{"formula": "non-crystalline SiO₂ bearing 4.1 surface OH groups per nm²", "case": "reaction O-H* + O-Ga(OH)2* → (O)2Ga(OH)* + H2O (condensation; following O-H* + GaMe3 → O-GaMe2* + CH4 and then O-GaMe2* + H2O → O-GaMe(OH)* + CH4 and then O-GaMe(OH)* + H2O → O-Ga(OH)2* + CH4; the grafted Ga is bonded to one O and one OH of the surface), 1.45 nm² cell", "xc": "HSE06-D3(BJ)//r2SCAN+rVV10 with a ωB97M-V cluster correction", "remark": "not checked against measurements; one patch of a glass that a learned potential made", "activation energy [eV]": 0.50, "back-reaction barrier from the surface-bound products [eV]": 0.85, "overall energy barrier including desorption (largest rise from any state to a subsequent one) [eV]": 1.05}
{"formula": "H:Si(100)-2×1 with both atoms of every dimer singly terminated", "case": "reaction Si-H* + In(acac)3 → Si-In(acac)2* + Hacac (ligand exchange on a hydrogen-ended surface), 1.18 nm² cell", "xc": "RPBE//r2SCAN+rVV10", "remark": "not checked against measurements; crowded by its periodic images", "energy barrier relative to the adsorbed reactants [eV]": 2.33, "transition-state energy relative to the separated reactants [eV]": 2.95, "back-reaction barrier from the surface-bound products [eV]": 1.67, "overall energy barrier including desorption (largest rise from any state to a subsequent one) [eV]": 2.95}
{"formula": "Ge(100) (2×1) dimer surface, one SH and one H per dimer, SH on the same-side atom of successive dimers", "case": "reaction S-H* + ZnEt2 → S-ZnEt* + C2H6 (first ligand exchange), 1.28 nm² cell", "xc": "rev-vdW-DF2//r2SCAN+rVV10", "remark": "r2SCAN+rVV10 missed its lab check on barriers", "activation barrier relative to the adsorbed state [eV]": 0.55, "transition-state energy relative to the separated reactants [eV]": 0.02, "reverse barrier height with respect to the products in their adsorbed state [eV]": 1.86, "overall energy barrier including desorption (largest rise from any state to a later one) [eV]": 0.55}
{"formula": "a-GeO₂", "case": "reaction Ge-O + CH3OH → Ge-OCH3 + H-O of one molecule with one Ge-O bond, at the bond with the lowest transition state found", "xc": "r2SCAN+rVV10", "remark": "barely checked against measurements; a learned potential made the glass; probably about 0.2 eV too low, to judge by coupled cluster on molecules; the attacked bond doesn't fully break", "activation energy Ea from the lowest-energy pre-reaction state at the bond [eV]": 0.55}
{"formula": "β-Si₃N₄(0001) terminated with 6.0 NH₂/nm² and 6.0 NH/nm²", "case": "etch step (*N)2(*NH)Si(NH2) + HF(g) + H2O(g) → (*N)2(*NH)SiF + H2O(g) + NH3(g) (HF replacing NH2, with H2O as the proton's relay), 1.50 nm² cell", "xc": "RPBE//r2SCAN+rVV10", "remark": "r2SCAN+rVV10 missed its lab check on barriers; a lower path may exist", "activation barrier relative to the adsorbed state [eV]": 1.27, "transition-state energy relative to the separated reactants [eV]": 0.59, "energy barrier of the back reaction from the adsorbed products [eV]": 1.98}
{"formula": "clean Ge(001)-2x1", "case": "reaction SbH3(g) → SbH2* + H* (dissociative adsorption; SbH2 goes to the Ge atom and H to the Sn atom) at neighbouring atoms of two dimers in one row (bare Ge and bare Sn), 2.56 nm² cell", "xc": "r2SCAN+rVV10", "remark": "this method missed its lab check on barriers; a barrierless path may exist", "activation barrier relative to the adsorbed state [eV]": 0.42, "transition-state energy relative to the separated reactants [eV]": -0.38, "ΔE‡_rev [eV]": 0.95}
{"formula": "hydrogenated amorphous silicon, with 10% H (modelled as H12Si108)", "case": "reaction Si-H + HCl → Si-Cl + H2 of one molecule with one Si-H bond, at one 1.5 Å bond picked for a low product, with the attacked Si bonded to 1 H and 3 Si, and the leaving H to 1 Si", "xc": "r2SCAN+rVV10", "remark": "barely checked against measurements; a learned potential made the glass; probably about 0.2 eV too low, to judge by coupled cluster on molecules", "activation energy Ea from the lowest-energy pre-reaction state at the bond [eV]": 0.87}
{"formula": "H-terminated GaN(0001)-(2×2) with N adatoms", "case": "reaction AlCl3(g) + H* → AlCl2* + HCl(g) (exchange with a surface group; the molecule's Cl atom bonds to the surface group's H atom, and the rest of the molecule stays on the surface) at a surface N adatom, 1.05 nm² cell", "xc": "RPBE//r2SCAN+rVV10", "remark": "not checked against measurements; a lower path may exist; no saddle was found", "activation barrier relative to the adsorbed state [eV]": 2.70}
{"formula": "Co(0001) with a terrace F coverage of 1.2 nm⁻²", "case": "etch step *CoF + *F → CoF2(g) (the Co is an adatom, and takes F from the terrace), 0.84 nm² cell", "xc": "r2SCAN+rVV10", "remark": "not checked against measurements", "activation energy from the initial state [eV]": 0.48}
{"formula": "beta-ZrF₄ (100)", "case": "ligand transfer F* + SiCl4 → Cl* + SiFCl3, which hands Cl to a top Zr atom (originally bonded to 6 F; already with 1 Cl in place of as many F), 1.54 nm² cell", "xc": "RPBE//r2SCAN+rVV10", "remark": "r2SCAN+rVV10 missed its lab check on barriers", "activation barrier relative to the adsorbed state [eV]": 1.16, "transition-state energy relative to the separated reactants [eV]": 1.82, "energy barrier of the back reaction from the adsorbed products [eV]": 0.88, "overall barrier including desorption (largest rise from any state to a later one) [eV]": 1.82}